DFT results

[vdW-DF3-opt1] Cd3Be3S2Se4 (P3m1, #156): hole effective mass (harmonic mean over directions) = 0.472 m0
[WC] KCuS (P-6m2, #187): hole effective mass (harmonic mean over directions) = 0.398 m0
[r2SCAN meta-GGA] Ca2SnSe3 (P-3m1, #164): hole effective mass (harmonic mean over directions) = 0.383 m0
[DFT-LDA] NaLiS (P4/nmm) (remark: doubtful): hole effective mass (harmonic mean over directions) = 0.724 m0
[rVV10] MnPd2O6 (P-31m, #162): hole effective mass (harmonic mean over directions) = 3.104 m0, G_VRH = 45.49 GPa, E_VRH = 113.7 GPa, elastic modulus C11 = 308.1 GPa, elastic modulus C12 = 78.41 GPa, elastic modulus C13 = 27.59 GPa
[SCAN] LiSr2PO (P4/mmm, #123): hole effective mass (harmonic mean over directions) = 0.218 m0
[HSE06 hybrid DFT] CsRbTeF4Br2 (I-4m2, #119) (remark: doubtful): hole effective mass (harmonic mean over directions) = 0.894 m0
[GGA-PBEsol] ScPdAs (F-43m, #216): hole effective mass (harmonic mean over directions) = 0.212 m0, G_VRH = 43.70 GPa, E_VRH = 117.0 GPa, elastic modulus C11 = 156.6 GPa, elastic modulus C12 = 102.6 GPa
[mBJ] Cs3TeO4H (P-43m, #215): hole effective mass (harmonic mean over directions) = 1.206 m0
[rVV10] BaSe2O6 (R3, #146) (remark: doubtful): hole effective mass (harmonic mean over directions) = 1.940 m0
[WC] Be4SeO3 (P-43m, #215) (remark: doubtful): hole effective mass (harmonic mean over directions) = 0.749 m0
[mTASK] ordered In0.75Ga0.25Se0.75S0.25 (R3m, #160): hole effective mass (harmonic mean over directions) = 0.415 m0
[GGA-PBEsol] Ga4Te3SSe2 (Cm): hole effective mass (harmonic mean over directions) = 0.247 m0, highest Gamma-point phonon wavenumber of the calculated cell = 338.4 1/cm
[mBJ] InAsS4 (I-4, #82): hole effective mass (harmonic mean over directions) = 1.213 m0
[DFT-LDA] CaBiAsO6 (P312, #149): hole effective mass (harmonic mean over directions) = 3.639 m0
[revTPSS] GaAl6BN8 (F-43m) (remark: doubtful): hole effective mass (harmonic mean over directions) = 0.632 m0
[r2SCAN meta-GGA] LiICl2 (P6_3/mmc, #194): hole effective mass (harmonic mean over directions) = 0.947 m0
[r2SCAN meta-GGA] Rb5TlC2O6F2 (Pm, #6) (remark: doubtful): hole effective mass (harmonic mean over directions) = 6.504 m0
[AK13] ordered Cd0.5Hg0.5S0.5Se0.5 (P3m1, #156): hole effective mass (harmonic mean over directions) = 0.321 m0
[PBEsol+U] LaYV2O8 (I-4m2) (remark: doubtful): hole effective mass (harmonic mean over directions) = 4.029 m0
[GGA-PBEsol] Ga4C3 (R-3m, #166) (remark: doubtful: the gap is so narrow that the bands may be inverted): hole effective mass (harmonic mean over directions) = 0.363 m0
[r2SCAN meta-GGA] Cs2TiI2Br4 (I4/mmm, #139): hole effective mass (harmonic mean over directions) = 1.083 m0, highest Gamma-point phonon wavenumber of the calculated cell = 254.0 1/cm
[GGA-PBEsol] BeCd2ZnSe4 (R3m, #160): hole effective mass (harmonic mean over directions) = 0.251 m0, G_VRH = 20.82 GPa, E_VRH = 55.82 GPa, elastic modulus C11 = 83.68 GPa, elastic modulus C12 = 40.46 GPa
[GGA-PBEsol] Rb4PdPtSe4 (C2/m, #12) (remark: doubtful): hole effective mass (harmonic mean over directions) = 1.311 m0
[AM05] LuAgOS (Cmme, #67) (remark: doubtful): hole effective mass (harmonic mean over directions) = 0.447 m0
[GGA-PBEsol] Ag2Ga2SeSTe2 (P1): hole effective mass (harmonic mean over directions) = 0.124 m0, G_VRH = 18.82 GPa, E_VRH = 50.74 GPa, Poisson's ratio (Voigt–Reuss–Hill average) = 0.348, longitudinal sound speed in the polycrystalline material = 3.740 km s⁻¹
[GGA-PBEsol] NaTlFe2O4 (C2) (remark: doubtful): hole effective mass (harmonic mean over directions) = 2.357 m0
[GGA-PBEsol] YScInN3 (I4mm): hole effective mass (harmonic mean over directions) = 0.378 m0, G_VRH = 109.7 GPa, E_VRH = 273.0 GPa, elastic modulus C11 = 345.7 GPa, elastic modulus C12 = 74.82 GPa
[DFT-LDA] Cs2ScInTe4 (C2, #5): hole effective mass (harmonic mean over directions) = 0.819 m0
[GGA-PBEsol] MgCdPtO4 (Imma, #74): hole effective mass (harmonic mean over directions) = 1.865 m0, G_VRH = 42.77 GPa, E_VRH = 116.8 GPa, highest Gamma-point phonon wavenumber of the calculated cell = 633.0 1/cm, Poisson's ratio (Voigt–Reuss–Hill average) = 0.365, longitudinal sound speed in the polycrystalline material = 5.097 km s⁻¹
[r2SCAN meta-GGA] K2YBiS4 (P2/m) (remark: doubtful): hole effective mass (harmonic mean over directions) = 0.944 m0
[vdW-DF-cx] Cd2HgBe2Se5 (R3m, #160): hole effective mass (harmonic mean over directions) = 0.225 m0